Calculated properties

formula & system & functional & remark & result \\
\hline
gaseous RuI2(CO)3⁺ & rearranged, cation of: tricarbonyldiiodoruthenium & ωB97M-V//ωB97X-D3(BJ) & - & spin multiplicity of the ground state 2 \\
gaseous SiMeBr & name: bromo(methyl)silicon & ωB97M-V//ωB97X-D3(BJ) & - & spin multiplicity of the ground state 1 \\
gaseous NbMe4⁻ & anion of: tetramethylniobium & ωB97M-V//ωB97X-D3(BJ) & - & spin multiplicity of the ground state 3 \\
gaseous WCl4(OH)⁺ & cation of: tetrachloro(hydroxo)tungsten & ωB97M-V//ωB97X-D3(BJ) & - & spin multiplicity of the ground state 1 \\
gaseous Pt(thd)2 & thd: 2,2,6,6-tetramethyl-3,5-heptanedionato & ωB97M-V//PBE0-D3(BJ) & - & ground-state spin multiplicity 1 \\
gaseous Co(CO) & name: carbonylcobalt & ωB97M-V//ωB97X-D3(BJ) & spin-contaminated & spin multiplicity of the ground state 2 \\
gaseous Cu(O2CH)2⁻ & rearranged, anion of: bis(formato)copper & ωB97M-V//ωB97X-D3(BJ) & - & spin multiplicity of the ground state 1 \\
gaseous Ni(OAc)⁻ & anion of: (acetato)nickel & ωB97M-V//ωB97X-D3(BJ) & a ground state's spin is unsure & spin multiplicity of the ground state 3 \\
gaseous PtO(CH3)2(cod) & cod: 1,5-cyclooctadiene & ωB97M-V//ωB97X-D3(BJ) & a species has a lower, rearranged form & ground-state spin multiplicity 1 \\
gaseous As(OEt) & name: ethoxoarsenic & ωB97M-V//ωB97X-D3(BJ) & - & spin multiplicity of the ground state 3 \\
gaseous Mo(SiH2F)F4 & - & ωB97M-V//ωB97X-D3(BJ) & - & ground-state spin multiplicity 2 \\
gaseous FeI2(CO)2⁺ & rearranged, cation of: dicarbonyldiiodoiron & ωB97M-V//ωB97X-D3(BJ) & spin-contaminated & spin multiplicity of the ground state 4 \\
gaseous Mo(CO)3(PF3) & name: tricarbonyl(trifluorophosphine)molybdenum & ωB97M-V//ωB97X-D3(BJ) & - & spin multiplicity of the ground state 1 \\
gaseous NiO & name: nickel monoxide & ωB97M-V//ωB97X-D3(BJ) & - & spin multiplicity of the ground state 3 \\
gaseous LaMe2⁻ & anion of: dimethyllanthanum & ωB97M-V//ωB97X-D3(BJ) & - & spin multiplicity of the ground state 1 \\
gaseous Si(NHSiMe3)⁻ & anion of: (trimethylsilylamido)silicon & ωB97M-V//ωB97X-D3(BJ) & a ground state's spin is unsure & spin multiplicity of the ground state 3 \\
gaseous PdH2⁺ & rearranged, cation of: palladium dihydride & ωB97M-V//ωB97X-D3(BJ) & - & spin multiplicity of the ground state 2 \\
gaseous Mo(NEt2)5 & - & ωB97M-V//PBE0-D3(BJ) & - & ground-state spin multiplicity 2 \\
gaseous GaClI⁻ & anion of: chloroiodogallium & ωB97M-V//ωB97X-D3(BJ) & - & spin multiplicity of the ground state 1 \\
gaseous P(NH2)2⁻ & anion of: diamidophosphorus & ωB97M-V//ωB97X-D3(BJ) & - & spin multiplicity of the ground state 1 \\
gaseous RhCp(py)⁻ & rearranged, anion of: (cyclopentadienyl)(pyridine)rhodium & ωB97M-V//ωB97X-D3(BJ) & - & spin multiplicity of the ground state 2 \\
gaseous TiCl2(OEt)⁻ & anion of: dichloro(ethoxo)titanium & ωB97M-V//ωB97X-D3(BJ) & - & spin multiplicity of the ground state 3 \\
gaseous Hf(OH)3⁻ & anion of: trihydroxohafnium & ωB97M-V//ωB97X-D3(BJ) & - & spin multiplicity of the ground state 1 \\
gaseous FeOF⁺ & cation of: fluorooxoiron & ωB97M-V//ωB97X-D3(BJ) & a ground state's spin is unsure & spin multiplicity of the ground state 5 \\
gaseous Sc(NH2)2⁻ & anion of: diamidoscandium & ωB97M-V//ωB97X-D3(BJ) & - & spin multiplicity of the ground state 1 \\
gaseous Ir(NH2)⁻ & anion of: amidoiridium & ωB97M-V//ωB97X-D3(BJ) & - & spin multiplicity of the ground state 2 \\
gaseous SbMe2 & - & ωB97M-V//PBE0-D3(BJ) & - & ground-state spin multiplicity 2 \\
gaseous ReMe3 & name: trimethylrhenium & ωB97M-V//ωB97X-D3(BJ) & - & spin multiplicity of the ground state 3 \\
gaseous Ru(EtCp)Et & name: ethyl(ethylcyclopentadienyl)ruthenium & ωB97M-V//ωB97X-D3(BJ) & - & spin multiplicity of the ground state 1 \\
gaseous GaCl2 & - & ωB97M-V//PBE0-D3(BJ) & - & ground-state spin multiplicity 2 \\
gaseous Ta(NMe2)4⁻ & anion of: tetrakis(dimethylamido)tantalum & ωB97M-V//ωB97X-D3(BJ) & the ion is at best metastable & spin multiplicity of the ground state 1 \\
gaseous Cu(HCOO)(acac) & acac: acetylacetonate & ωB97M-V//ωB97X-D3(BJ) & - & ground-state spin multiplicity 2 \\